Simulation summary

Calculations on rock-salt hafnium(III) nitride (space group Fm3̄m, no. 225) with r²SCAN yield an energy released on reaction with solid magnesium of 0.00 eV per Mg atom and a first-step mass gain due to Mg uptake of 0.0 %.